DFT results

PBE+D3(BJ) gives monoclinic Al7GaTe3Se3S2 (Pm) an E_form of -0.5 eV/atom.
DFT (PBE) gives orthorhombic BAlPSb (Pmm2) a cell length a of 3.543 Å, a unit-cell edge length b of 3.851 Å and a lattice parameter c of 5.690 Å.
DFT (PBE) predicts that the (11-20) surface of rhombohedral RuNiSi4 (R-3m) (7.7 Å thick layer) (remark: doubtful: it includes the strain energy of another functional's geometry) has a surface formation energy of 1.2 J/m2.
HSE06@PBE gives a 2D sheet of trigonal ZrSSe (P3m1) (1-layer-thick film) (remark: doubtful) an electron affinity of 4.7 eV.